Calculations on Cr2 Mo4 Ta3 (#164) (uniaxial strain ∥ [1-100]: +0.75%) with r2SCAN yield a lattice constant a of 4.470 Å, a lattice constant c of 8.095 Å, a density of 12.28 g/cm³, a mean distance to the nearest neighbour of 2.660 Å, a shortest distance from Ta to its first shell of neighbours of 2.679 Å and a longest distance from Ta to its first shell of neighbours of 2.774 Å.
With r2SCAN, we obtain for CsK2Cr3Te6 (C2/m) (spins ferromagnetic) a lattice constant a of 7.234 Å, a lattice constant b of 12.53 Å, a lattice constant c of 8.549 Å, a density of 5.062 g/cm³, a mean distance to the nearest neighbour of 2.975 Å and a β of the conventional cell of 106.4 °.
With r2SCAN, we obtain for TiSn3S6Se2 (C2) (at 1 GPa) a lattice constant a of 12.53 Å, a lattice constant b of 7.340 Å, a lattice constant c of 7.333 Å, a density of 4.491 g/cm³, a mean distance to the nearest neighbour of 2.513 Å and a shortest distance from S to its first shell of neighbours of 2.388 Å.
With r2SCAN, we obtain for In1 S1 (#225) (P = 1.5 GPa) a lattice constant a of 5.597 Å, a density of 5.564 g/cm³ and a mean distance to the nearest neighbour of 2.798 Å. Experimentally, In1 S1 (Pnnm) at ambient pressure has a density of 5.18 g/cm³.